Computed values

PBEsol gives the band of the bend of CH bonded to two C and Ru (mixed with the C-C stretch of CH bonded to two C and Ru; skeletal bend at CH bonded to two C and Ru; the highest in wavenumber of 6 such; 2 modes per cell) at the reacting site after the step Si-H* + RuCp2 → Si-Ru(C5H5)* + CpH on H-terminated Si(100)-(2×1) (one H per dimer atom) (cell area 1.2 nm²) (remark: not checked against measurements; the product may have lower forms; rough, from few k-points) an infrared intensity (per cell, summed over both in-plane directions) of 48 km/mol.